First-principles data

We ran DFT (r2SCAN) on ZnPdCl5 (C2/c) and found that its Pd–Cl nearest-neighbor distance is 2.32 angstrom and its Zn–Cl nearest-neighbor distance is 2.37 angstrom.